First-principles data

HSE06+D3 predicts that rhombohedral ZnPbTe2 (R3m) (-1% biaxial strain in the (0001) plane) has a lowest optical phonon at the zone centre (negative if imaginary) of 19.17 cm⁻¹.
GGA-PBEsol gives trigonal ZnBaS2O8 (P-3) an elastic Debye temperature of 377.2 K.
LDA gives triclinic C8H10FNO (P-1) (remark: doubtful: it includes the strain energy of another functional's geometry) a formation energy of -0.4 eV/atom.
GGA-PBEsol gives Ti2NbAl9 (C2/m) (+2% biaxial strain in the (001) plane) a volume of 16 Å³/atom.
PET-OMAD-S+D3(BJ) (machine-learned potential) predicts that trigonal Cd3SSe2 (P3m1) has a formation energy of -0.5 eV/atom.
HSE gives tetragonal Al3Co4Si (P4/mmm) (at 2.5 GPa) a calculated band gap of 0.0 eV.
r²SCAN predicts that orthorhombic Sr3PSb (Pmmn) has a volume of 35 Å³/atom.
r²SCAN predicts that monoclinic AlGa3InSb5 (Cm) (+3% uniaxial strain along [1-100], other dimensions held) has a mean distance to the nearest neighbour of 2.690 Å, a shortest distance from In to its first shell of neighbours of 2.787 Å and a longest distance from In to its first shell of neighbours of 2.841 Å.